Computed values

1. H₂ adsorbed on O-precovered (14.8 nm⁻²) Si-terminated Mo₃Si(110), in-plane cell area 1.35 nm²: rev-vdW-DF2 (remark: the surface itself rearranges; the layer rearranges into a lower form than its reference) adsorbate H–H bond length 0.75 Å